Relaxed structures from a DFT study of these cases:
- bis(ethylcyclopentadienyl)ruthenium adsorbed on a full inhibitor layer of butylsilane (bound by SiH3(nBu) → SiC4H11* + ½ H2; 5.6 per nm²) on bare TiN(100)
- the reaction Ru(EtCp)2 → C14H17Ru* + H* (by C-H scission, on the surface's metal atoms; Ru(EtCp)2 = bis(ethylcyclopentadienyl)ruthenium) at a full inhibitor layer of butylsilane (bound by SiH3(nBu) → SiC4H11* + ½ H2; 5.6 per nm²) on bare TiN(100)
- the reaction [C4H10Si]H* + Ru(EtCp)2 → [C4H10Si]Ru(EtCp)* + EtCpH (Ru(EtCp)2 = bis(ethylcyclopentadienyl)ruthenium) at a full inhibitor layer of butylsilane (bound by SiH3(nBu) → SiC4H11* + ½ H2; 5.6 per nm²) on bare TiN(100)
- bis(ethylcyclopentadienyl)ruthenium adsorbed on a full inhibitor layer of butylsilane (bound by SiH3(nBu) → SiC4H11* + ½ H2; 5.6 per nm²), less one molecule per cell, on bare TiN(100)
- the reaction [C4H10Si]H* + Ru(EtCp)2 → [C4H10Si]Ru(EtCp)* + EtCpH (Ru(EtCp)2 = bis(ethylcyclopentadienyl)ruthenium) at a full inhibitor layer of butylsilane (bound by SiH3(nBu) → SiC4H11* + ½ H2; 5.6 per nm²), less one molecule per cell, on bare TiN(100)

They can include metastable forms and reference structures, such as a clean host or a free molecule. Learned potentials proposed many of the starting structures, and made any amorphous part.

A slab (C50H117N80RuSi9Ti80), relaxed in r2SCAN+rVV10 with the first 80 atoms held:
337
Lattice="13.3585 0 0 0 13.3585 0 0 0 32.5" pbc="T T F"
N 0 0 6
N 6.679 0 6
Ti 4.676 0.668 6
Ti 11.355 0.668 6
N 2.672 1.336 6
N 9.351 1.336 6
Ti 0.668 2.004 6
Ti 7.347 2.004 6
N 5.343 2.672 6
N 12.023 2.672 6
Ti 3.34 3.34 6
Ti 10.019 3.34 6
N 1.336 4.008 6
N 8.015 4.008 6
Ti 6.011 4.676 6
Ti 12.691 4.676 6
N 4.008 5.343 6
N 10.687 5.343 6
Ti 2.004 6.011 6
Ti 8.683 6.011 6
N 0 6.679 6
N 6.679 6.679 6
Ti 4.676 7.347 6
Ti 11.355 7.347 6
N 2.672 8.015 6
N 9.351 8.015 6
Ti 0.668 8.683 6
Ti 7.347 8.683 6
N 5.343 9.351 6
N 12.023 9.351 6
Ti 3.34 10.019 6
Ti 10.019 10.019 6
N 1.336 10.687 6
N 8.015 10.687 6
Ti 6.011 11.355 6
Ti 12.691 11.355 6
N 4.008 12.023 6
N 10.687 12.023 6
Ti 2.004 12.691 6
Ti 8.683 12.691 6
Ti 0 0 8.112
Ti 6.679 0 8.112
N 4.676 0.668 8.112
N 11.355 0.668 8.112
Ti 2.672 1.336 8.112
Ti 9.351 1.336 8.112
N 0.668 2.004 8.112
N 7.347 2.004 8.112
Ti 5.343 2.672 8.112
Ti 12.023 2.672 8.112
N 3.34 3.34 8.112
N 10.019 3.34 8.112
Ti 1.336 4.008 8.112
Ti 8.015 4.008 8.112
N 6.011 4.676 8.112
N 12.691 4.676 8.112
Ti 4.008 5.343 8.112
Ti 10.687 5.343 8.112
N 2.004 6.011 8.112
N 8.683 6.011 8.112
Ti 0 6.679 8.112
Ti 6.679 6.679 8.112
N 4.676 7.347 8.112
N 11.355 7.347 8.112
Ti 2.672 8.015 8.112
Ti 9.351 8.015 8.112
N 0.668 8.683 8.112
N 7.347 8.683 8.112
Ti 5.343 9.351 8.112
Ti 12.023 9.351 8.112
N 3.34 10.019 8.112
N 10.019 10.019 8.112
Ti 1.336 10.687 8.112
Ti 8.015 10.687 8.112
N 6.011 11.355 8.112
N 12.691 11.355 8.112
Ti 4.008 12.023 8.112
Ti 10.687 12.023 8.112
N 2.004 12.691 8.112
N 8.683 12.691 8.112
N 6.674 0.012 10.246
Ti 4.674 0.697 10.232
Ti 11.36 0.674 10.248
N 2.667 1.346 10.241
Ti 0.661 2.01 10.241
Ti 7.346 2.009 10.243
N 5.343 2.678 10.249
N 12.018 2.68 10.246
Ti 10.012 3.347 10.237
Ti 3.334 3.354 10.241
N 8.011 4.016 10.245
Ti 6.007 4.68 10.238
Ti 12.693 4.682 10.242
N 4.003 5.35 10.245
Ti 1.999 6.026 10.245
Ti 8.686 6.021 10.241
N 6.681 6.678 10.247
N 13.355 6.688 10.241
Ti 4.674 7.342 10.234
Ti 11.35 7.356 10.242
N 9.353 8.025 10.245
Ti 0.67 8.693 10.245
Ti 7.357 8.684 10.227
N 5.341 9.359 10.249
Ti 3.316 10.008 10.229
N 1.333 10.695 10.247
Ti 6.037 11.368 10.227
Ti 12.693 11.355 10.248
Ti 1.981 12.707 10.236
Ti 8.677 12.701 10.24
N 13.353 0 10.259
N 9.352 1.336 10.253
N 1.335 4.009 10.256
N 10.689 5.344 10.254
N 2.673 8.013 10.254
N 12.024 9.352 10.261
Ti 10.017 10.032 10.25
N 8.021 10.689 10.252
N 4.006 12.029 10.25
N 10.686 12.032 10.25
Ti 5.341 9.366 12.244
Ti 4.01 12.022 12.239
Ti 6.651 0.021 12.326
N 4.644 0.659 12.301
N 11.378 0.687 12.333
Ti 2.658 1.354 12.315
N 0.637 1.989 12.31
N 7.368 2.025 12.326
Ti 12.006 2.688 12.323
N 9.986 3.328 12.312
N 3.361 3.361 12.329
Ti 8.003 4.028 12.32
N 5.981 4.667 12.312
N 12.717 4.693 12.324
Ti 3.994 5.365 12.325
N 1.974 5.994 12.32
N 8.712 6.033 12.321
Ti 13.35 6.689 12.317
N 11.326 7.335 12.318
N 4.709 7.371 12.321
Ti 9.339 8.038 12.321
N 0.705 8.703 12.324
N 7.314 8.675 12.304
N 10.052 10.039 12.333
Ti 1.345 10.708 12.33
N 12.668 11.342 12.327
Ti 10.677 12.043 12.328
N 2.033 12.711 12.316
N 8.647 12.678 12.307
Ti 0.002 0.002 12.415
Ti 9.339 1.351 12.391
Ti 5.333 2.694 12.392
Ti 1.335 4.015 12.404
Ti 10.684 5.358 12.396
Ti 6.68 6.693 12.38
Ti 2.672 8.032 12.394
Ti 12.029 9.357 12.408
N 3.349 10.03 12.39
Ti 8.006 10.708 12.389
N 6.002 11.364 12.373
H 13.208 6.841 14.241
H 6.448 0.286 14.28
H 2.45 1.52 14.254
H 11.808 2.889 14.264
H 7.837 4.246 14.269
H 3.86 5.583 14.284
H 9.097 8.229 14.259
H 1.241 10.942 14.297
H 10.46 12.267 14.27
Si 9.661 0.178 14.736
Si 7.102 5.555 14.722
Si 3.109 6.887 14.737
Si 12.5 8.151 14.741
Si 8.458 9.582 14.734
Si 5.7 1.583 14.759
Si 1.67 2.792 14.759
Si 11.071 4.188 14.751
Si 0.39 12.177 14.793
H 4.913 10.507 15.021
H 4.501 0.881 15.32
H 0.47 2.034 15.251
H 9.873 3.485 15.314
H 5.898 4.88 15.299
H 12.577 11.38 15.288
H 8.465 12.804 15.271
H 2.004 6.15 15.429
H 11.327 7.441 15.351
H 7.24 8.983 15.383
H 6.142 11.688 15.491
H 4.434 12.136 15.533
H 4.686 8.544 15.643
H 10.523 10.549 15.735
C 5.139 11.321 15.72
H 9.057 6.63 15.829
H 11.571 1.233 15.916
H 7.694 2.533 15.875
H 13.026 5.205 15.929
H 1.128 9.189 15.861
H 5.228 6.922 15.954
C 4.348 7.57 16.008
C 9.698 9.943 16.127
H 2.093 0.024 16.202
C 10.724 0.613 16.238
C 6.796 2.02 16.241
H 3.379 3.973 16.174
C 12.186 4.57 16.24
C 8.217 6.022 16.185
C 0.332 8.506 16.182
C 2.709 3.118 16.316
H 3.359 2.242 16.426
H 0.819 7.551 16.415
H 10.137 8.972 16.39
C 1.37 12.578 16.386
H 12.624 3.61 16.539
H 8.655 5.085 16.547
H 1.956 11.686 16.646
H 11.155 13.024 16.582
H 7.133 1.063 16.659
H 5.735 3.774 16.965
H 7.08 7.675 17.003
H 9.583 2.244 17.092
H 11.038 6.154 17.174
H 12.554 10 17.246
C 5.029 10.829 17.16
H 8.689 11.558 17.161
H 13.269 0.507 17.325
C 7.509 6.727 17.343
H 5.699 9.976 17.302
H 4.015 10.459 17.337
C 9.995 1.281 17.404
C 6.138 2.836 17.358
C 11.474 5.187 17.445
C 13.014 9.029 17.444
C 9.124 10.579 17.39
C 3.93 7.696 17.475
H 1.093 2.537 17.641
C 1.896 3.287 17.601
H 1.393 4.258 17.602
H 3.055 8.348 17.569
C 0.449 12.943 17.558
H 9.138 0.667 17.708
H 10.632 4.548 17.74
H 6.664 6.116 17.684
H 12.194 8.355 17.723
H 13.04 12.167 17.671
H 5.287 2.279 17.755
H 2.734 5.927 17.79
H 8.302 9.951 17.754
H 4.459 5.669 17.9
H 4.736 8.199 18.023
H 7.953 3.718 18.094
H 11.017 11.304 18.075
H 3.605 13.235 18.088
C 3.66 6.371 18.169
H 9.272 7.616 18.187
C 5.359 11.87 18.181
H 11.777 2.082 18.289
H 13.249 5.996 18.348
H 1.412 9.857 18.368
C 7.11 3.141 18.493
C 8.427 7.005 18.527
C 10.182 10.723 18.484
C 4.554 12.995 18.535
C 10.914 1.48 18.601
C 12.396 5.371 18.647
C 0.612 9.149 18.626
H 10.59 9.731 18.704
H 1.903 0.56 18.797
H 3.591 3.847 18.796
H 1.101 8.18 18.782
H 11.314 0.505 18.888
H 3.205 2.152 18.853
H 7.534 2.199 18.851
C 2.753 3.148 18.853
H 12.816 4.399 18.926
H 8.86 6.062 18.88
C 1.182 13.102 18.886
H 7.343 11.226 18.954
C 6.548 11.944 18.971
H 1.776 12.202 19.076
H 6.049 4.842 19.339
H 7.248 8.639 19.341
C 5.235 0.39 19.54
H 9.856 3.118 19.561
H 11.264 6.959 19.6
H 9.327 12.376 19.607
C 6.49 3.895 19.661
C 3.597 6.521 19.683
C 7.711 7.704 19.674
C 10.252 2.13 19.807
H 12.81 10.563 19.782
C 9.724 11.374 19.782
C 6.48 13.102 19.804
C 11.701 5.99 19.852
C 13.286 9.59 19.911
H 13.125 0.985 19.966
H 4.879 1.296 20.003
H 2.722 7.099 19.992
C 0.287 0.035 20.082
H 5.694 3.315 20.135
C 1.977 3.36 20.145
H 4.48 7.047 20.055
H 6.916 7.071 20.078
H 3.158 9.387 20.09
H 9.417 1.526 20.172
H 1.15 2.652 20.226
H 1.555 4.367 20.192
H 10.891 5.349 20.209
H 3.548 5.558 20.19
H 12.509 8.88 20.203
H 12.885 12.621 20.223
H 8.948 10.788 20.281
Ru 4.86 11.754 20.314
H 7.235 4.122 20.428
H 7.228 0.063 20.515
H 8.395 7.943 20.492
H 10.56 11.465 20.481
H 10.96 2.249 20.631
H 12.396 6.14 20.681
H 0.635 9.668 20.739
C 3.621 10.031 20.821
H 0.874 0.097 21.001
H 2.615 3.226 21.023
H 5.612 9.063 21.167
H 2.063 11.598 21.191
C 4.919 9.86 21.39
C 3.047 11.205 21.397
C 5.141 10.931 22.309
C 3.983 11.774 22.318
H 5.342 0.864 22.435
H 2.941 0.209 22.726
H 6.037 11.079 22.893
C 3.742 12.974 23.178
C 4.972 0.49 23.391
H 5.781 13.29 23.865
H 4.739 1.342 24.033
H 3.362 12.639 24.151
